formula & system & functional & remark & result \\
\hline
amorphous SiO2 with 4.1 OH per nm² & etch step (*O)2SiF(OH) + HF(g) → (*O)2SiF2 + H2O(g) (HF replacing OH), at a site where one Si atom starts bonded to F at 1.59, O at 1.59, O at 1.61, O at 1.63 Å, 1.45 nm² cell & rev-vdW-DF2//r2SCAN+rVV10 & r2SCAN+rVV10 missed its lab check on barriers; one patch of a glass that a learned potential made; one site of one small amorphous model; the reference surface relaxed to a lower form; the surface is metastable, as it has a lower form & activation barrier (from the adsorbed state) 0.86 eV; transition-state energy (relative to the separated reactants) 0.40 eV; reverse barrier (from an intermediate) 0.93 eV \\
Si(100)-(2×1), with one F on each dimer atom & etch step (*Si)2CF2 + HF(g) → (*Si)CHF2 + *SiF (HF breaking the C-Si back bond; once the site has reacted with 1 F2; C in place of the reacting Si atom), 1.18 nm² cell & HSE06-D3(BJ)//r2SCAN+rVV10 with a ωB97M-V cluster correction & r2SCAN+rVV10 missed its lab check on barriers & activation barrier (from the adsorbed state) 2.26 eV; transition-state energy (relative to the separated reactants) 2.00 eV; reverse barrier 3.22 eV; overall barrier (largest rise from any state to a later one) 2.26 eV \\